Computed values

HSE06@PBE gives a 2D sheet of SnPbSSe (in-plane εxx = εyy = -0.75%) a calculated E_gap of 1.62 eV.
PBEsol gives Ta3Zr5Si8 (Pmm2) a calculated E_gap of 0.00 eV.
TPSS predicts that SrCaNi5Zn5 (Cmm2) (-1.5% axial strain in the [100] direction) has an average DOS within approximately ±0.4 eV of the Fermi level of 0.530 states/eV per atom, an energy relative to the unstrained structure of 2.490 meV/atom and a uniaxial normal stress (compression negative) of -1.935 GPa.
PBEsol gives dizirconium silicide (Zr2Si) (I4/mcm) a ρλ along the c-axis of 12.30 10⁻¹⁶ Ω m².
MACE-MPA-0 (machine-learned potential) predicts that YPbPS (P4/mmm) (remark: without LO-TO splitting) has a highest phonon wavenumber at q = 0 (without LO–TO splitting) of 205 cm^-1.
MACE-MPA-0 (machine-learned potential) predicts that Al6PAs5 (P3m1) has a bulk elastic modulus of 86 GPa.
PBE gives RbLuSe2 (R-3m) (-1.5% uniaxial strain along [0001]) an energy relative to the unstrained structure of 1.280 meV/atom and a uniaxial normal stress (compression negative) of -0.893 GPa.
revPBE gives NiCdBi8 (C222) an atomic volume of 31.3 Å^3/atom.
PET-OMAD-S+D3(BJ) (machine-learned potential) gives Al2CaS4 (Fd-3m) (remark: without LO-TO splitting) a highest phonon wavenumber at q = 0 (without LO–TO splitting) of 416 cm^-1.
PBE gives MoAl3 (I4/mmm) (+0.8% axial strain in the [110] direction) a calculated E_gap of 0.00 eV. Experimentally, unstrained MoAl3 (phase not stated) has a band gap of 0 eV (metallic, no gap).
PET-OMat-S (machine-learned potential) predicts that CuPt-ordered In0.5Ga0.5Sb has a lowest optical-branch frequency at the BZ center (negative for an imaginary mode) of 31.13 cm^-1.
PBEsol predicts that Ge3Si3N8 (P-6) (-0.8% biaxial strain in the (0001) plane) has an a-axis lattice constant of 7.771 Å, a lattice parameter c of 3.005 Å, a calculated density of 4.377 g/cm^3, a mean nearest-neighbour distance of 1.759 Å, a d_min(Si–first shell) of 1.727 Å and a longest center-to-vertex distance in the Si coordination polyhedron of 1.753 Å.
PBE gives SnPbGe2 (Pmm2) an average DOS within approximately ±0.2 eV of the Fermi level of 0.469 states/eV per atom and a Fermi velocity averaged over the Fermi surface of 9.312 10⁵ m/s.
PET-OMat-S (machine-learned potential) gives Ta3Zr2NbN3 (Cm) (+0.5% biaxial strain in the (001) plane) an atomic volume of 14.3 Å^3/atom.
PET-OMAD-S (machine-learned potential) predicts that Hg3SeTe2 (P3m1) (-1.2% axial strain in the [0001] direction) has an atomic volume of 32.6 Å^3/atom.
HSE03 predicts that a sheet of Bi2AlSbTe6 has a calculated E_gap of 0.95 eV.
r2SCAN predicts that a 2D sheet of MnBi2Te4 has an ionization potential of 5.05 eV.
PBE gives CCTO (calcium copper titanium oxide) (biaxially strained by +0.75% in the (001) plane) a calculated density of 4.862 g/cm^3, a mean nearest-neighbour distance of 2.015 Å, a d_min(Ca–first shell) of 2.614 Å, a longest center-to-vertex distance in the Ca coordination polyhedron of 2.637 Å and an out-of-plane strain normal to (001) of -0.472 %.
r2SCAN gives TaVN2 (Amm2) an atomic volume of 9.8 Å^3/atom.
PET-MAD-S 1.6 (machine-learned potential) predicts that ordered SrHf0.5Ti0.5O3 (Pmm2) has an atomic volume of 13.1 Å^3/atom.
PBE gives Sc2TaSbN4 (P-6m2) a formation energy from the elements of -0.99 eV atom⁻¹.
PBE gives holmium oxide telluride (Ho2O2Te) (P-3m1) (keeping the Ho2O2Se lattice) a highest spin moment of any atom of 3.764 μB.
PBEsol predicts that YScAl2N4 (P4/mmm) has a direction-averaged hole mass mh (harmonic mean) of 0.266 mₑ.
PBE predicts that RhCu3 (Cmmm) (-1.5% biaxial strain in the (001) plane) (remark: doubtful) has a mean biaxial stress (tension positive) of -3.333 GPa.
PBE gives ordered Sn1.5Ge1.5N4 (R-3m) an a-axis lattice constant of 6.189 Å, a lattice parameter c of 15.12 Å, a calculated density of 6.817 g/cm^3 and a mean nearest-neighbour distance of 2.000 Å.
PBEsol gives Si2GeSn (Cm) (+1.8% shear strain between [010] and [100]) an average DOS within approximately ±0.4 eV of the Fermi level of 0.123 states/eV per atom, an energy relative to the unstrained structure of 0.784 meV/atom and a tangential stress of 0.592 GPa.
HSEsol predicts that Sr2ZrTiO6 (Fm-3m) has a calculated E_gap of 3.81 eV.
HSE06@PBE predicts that SnPtS4 (P2/m) has a calculated lowest direct bandgap of 1.697 eV.
LDA gives CaPbNb2O6 (Amm2) an average DOS within approximately ±0.2 eV of the Fermi level of 0.321 states/eV per atom.
WC gives ordered In0.5Al0.5P0.5As0.5 (Pmm2) (at a pressure of 1.5 GPa) an atomic volume of 23.8 Å^3/atom.
MS2 gives In3GaN4 (Pc) (remark: doubtful: the gap is so narrow that the bands may be crossed or inverted) a calculated E_gap of 0.05 eV.
vdW-DF-C09 gives LiC12 (P6/mmm) (+1.2% uniaxial strain along [1-100]) (remark: doubtful: it includes the strain energy of another functional's geometry) an energy relative to the unstrained structure of -4.178 meV/atom.